First-principles data

Hf2IrAl3 (P63/mmc), neutral Al-on-Ir antisite, 36-atom cell
functional: HSE
density of states within about 0.4 eV of the Fermi level: 0.546 states/eV per atom

tetragonal V5S4 (I4/m), substitutional antimony impurity at the vanadium site (12-fold site), 1 in 15
functional: r²SCAN
density of states within about 0.4 eV of the Fermi level: 0.713 states/eV per atom

orthorhombic MnFePtNi (Imm2)
functional: GGA-PBEsol
density of states within about 0.4 eV of the Fermi level: 1.298 states/eV per atom
largest spin moment on one atom: 2.712 μB

orthorhombic Ba4Ag3Ga (Pmm2), neutral vacancy on the barium sublattice (next to 6 Ag and 1 Ga), 32-atom cell
functional: r2SCAN+D4
density of states within about 0.4 eV of the Fermi level: 0.751 states/eV per atom